alpha-quartz GeO2 [P3_121], N_O-N_O associate, charge 0 by r²SCAN -> O Bader charge (one atom, 6.7 Å from the defect center) -1.26 e